Task: estimate the HSE06 result for a lead substitutional on aluminum (Pb_{Al}) in Ti₂AlC MAX phase (space group P6₃/mmc, No. 194) (x_Pb = 12.5%).
Answer: electronic density of states near the Fermi level (within about 0.4 eV) 0.248 states/eV per atom

Q: What does HSE06 give for Mo₂CoNi₂Si₄(101̄0) surface (space group P3̄m1, No. 164) (6.5-Å-thick slab) (remark: doubtful: it includes the strain energy of another functional's geometry)?
A: The E_surf is 1.93 J/m^2.

Task: estimate the r²SCAN-L result for a zinc substitutional on copper (Zn_{Cu}) in Cu₂HgGeS₂Te₂ (space group Fmm2, No. 42) (1-in-8 replacement).
Answer: electronic density of states near the Fermi level (within about 0.4 eV) 0.159 states/eV per atom

Task: estimate the HSE06 result for CdSnHg₂Se₄ (space group Pmn2₁, No. 31).
Answer: length of lattice vector a 8.769 angstrom, b-axis length 7.570 angstrom, unit-cell parameter c 7.547 angstrom, theoretical density 6.286 g/cm³, average nearest-neighbor distance 2.686 angstrom and shortest nearest-neighbor distance 2.652 angstrom

Task: estimate the r2SCAN result for CoNi₂Cu (space group R3̄m, No. 166).
Answer: formation enthalpy 0.02 eV/atom

Task: estimate the r2SCAN result for In substituting for Fe in Rb2FeSe2O6 (space group R-3m) (1 in 4).
Answer: energy of substitution 0.89 eV

Q: What does PBEsol+D3 give for the (010) surface of BaMgSi (space group Pnma) (4.8 Å film)?
A: The computed minimum direct band gap is 0.258 eV.

Q: What does r2SCAN give for NaSiGe₅ (space group Cmc2₁, No. 36)?
A: The formation enthalpy is 0.03 eV/atom.